Computed values

Task: estimate the r2SCAN result for a neutral Ni-on-Cu antisite defect (NiCu) in Co4NiCu3 in R-3m (32-atom host supercell).
Answer: average outward breathing displacement of the defect's nearest neighbours -0.013 Å and maximum host-atom displacement 0.033 Å